Computed values

Calculations on Sc4Ni5Zn (space group P4/mmm) with PET-OMat-S (machine-learned potential) (remark: without LO-TO splitting) yield a highest zone-center phonon frequency of 266 cm-1.
Calculations on La4CoTe2 (space group I4/mmm) with GGA-PBEsol (remark: without LO-TO splitting) yield a highest zone-center phonon frequency of 160 cm-1.
Calculations on InGa4Al (space group C2/m) with PET-OMat-S (machine-learned potential) (remark: without LO-TO splitting) yield a highest zone-center phonon frequency of 224 cm-1.
With EAM (force field), we obtain for Au13Cu2 (space group P-1) (remark: without LO-TO splitting) a highest zone-center phonon frequency of 159 cm-1.
Calculations on CsRb4Br5 (space group I4/mmm) with GGA-PBEsol (remark: without LO-TO splitting) yield a highest zone-center phonon frequency of 107 cm-1.
With GGA-PBEsol, we obtain for Cu2CoBr4 (space group I-42m) (remark: without LO-TO splitting) a highest zone-center phonon frequency of 237 cm-1.
Calculations on SrCaAuAg (space group F-43m) with r²SCAN (remark: without LO-TO splitting) yield a highest zone-center phonon frequency of 166 cm-1.
With SevenNet-l3i5 (machine-learned potential), we obtain for Ir2PdSn4 (space group R-3m) (remark: without LO-TO splitting) a highest zone-center phonon frequency of 157 cm-1.
With GGA-PBEsol, we obtain for V4InAlC2 (space group P-6m2) (remark: without LO-TO splitting) a highest zone-center phonon frequency of 712 cm-1.
With GGA-PBEsol, we obtain for Ni2AgSn4 (space group R-3m) (remark: without LO-TO splitting) a highest zone-center phonon frequency of 207 cm-1.
With GGA-PBEsol, we obtain for MoRu6Al5 (space group Immm) (remark: without LO-TO splitting) a highest zone-center phonon frequency of 357 cm-1.
Calculations on HfTeH2 (space group R3m) with GGA-PBEsol (remark: without LO-TO splitting) yield a highest zone-center phonon frequency of 1288 cm-1.
With GGA-PBEsol, we obtain for BaCaLa (space group P4/nmm) (remark: without LO-TO splitting) a highest zone-center phonon frequency of 136 cm-1.
Calculations on Ca2AgGa5 (space group Cmcm) with PET-MAD-S 1.6 (machine-learned potential) (remark: without LO-TO splitting) yield a highest zone-center phonon frequency of 227 cm-1.
Calculations on MnCu2Ga (space group Fm-3m) with SevenNet-0 (machine-learned potential) (remark: without LO-TO splitting) yield a highest zone-center phonon frequency of 183 cm-1.
With PET-OMat-S (machine-learned potential), we obtain for YScPt2 (space group Fm-3m) (remark: without LO-TO splitting) a highest zone-center phonon frequency of 206 cm-1.
With GGA-PBEsol, we obtain for MgZrPtAg (space group F-43m) (remark: without LO-TO splitting) a highest zone-center phonon frequency of 257 cm-1.
With EAM (force field), we obtain for Fe4Co3 (space group I4/mmm) (remark: without LO-TO splitting) a highest zone-center phonon frequency of 285 cm-1.
With MACE-MPA-0 (machine-learned potential), we obtain for La3Zn2Sn2 (space group Immm) (remark: without LO-TO splitting) a highest zone-center phonon frequency of 206 cm-1.
With MACE-MPA-0 (machine-learned potential), we obtain for Hf2Ni4ZnIn (space group P-3m1) (remark: without LO-TO splitting) a highest zone-center phonon frequency of 234 cm-1.
With GGA-PBEsol, we obtain for V2AlN (space group R-3m) (remark: without LO-TO splitting) a highest zone-center phonon frequency of 668 cm-1.
Calculations on Pt5Cu7 (space group C2/m) with MEAM (force field) (remark: without LO-TO splitting) yield a highest zone-center phonon frequency of 200 cm-1.
With MACE-MPA-0 (machine-learned potential), we obtain for Ag7Cu3 (space group P4/mmm) (remark: without LO-TO splitting) a highest zone-center phonon frequency of 202 cm-1.
With r²SCAN, we obtain for Fe4Co3Pd (space group I41/amd) (remark: without LO-TO splitting) a highest zone-center phonon frequency of 289 cm-1.
Calculations on AuAsTe (space group Cm) with PET-OMAD-S (machine-learned potential) (remark: without LO-TO splitting) yield a highest zone-center phonon frequency of 178 cm-1.
With PET-MAD-S 1.6 (machine-learned potential), we obtain for Na4LiI5 (space group Immm) (remark: without LO-TO splitting) a highest zone-center phonon frequency of 207 cm-1.
Calculations on La3Cu2Zn (space group P4/mmm) with PET-OMAD-S (machine-learned potential) (remark: without LO-TO splitting) yield a highest zone-center phonon frequency of 126 cm-1.
With GGA-PBEsol, we obtain for Ta6CrRu (space group I4/mmm) (remark: without LO-TO splitting) a highest zone-center phonon frequency of 261 cm-1.
With GGA-PBEsol, we obtain for V5Co (space group Cmmm) (remark: without LO-TO splitting) a highest zone-center phonon frequency of 321 cm-1.
Calculations on Pt8Ag (space group I4/mmm) with PET-OMAD-S (machine-learned potential) (remark: without LO-TO splitting) yield a highest zone-center phonon frequency of 186 cm-1.
Calculations on Cs2RhF4Cl2 (space group I4/mmm) with GGA-PBEsol (remark: without LO-TO splitting) yield a highest zone-center phonon frequency of 573 cm-1.
With PET-OMAD-S (machine-learned potential), we obtain for BaSr2Zn (space group P4mm) (remark: without LO-TO splitting) a highest zone-center phonon frequency of 106 cm-1.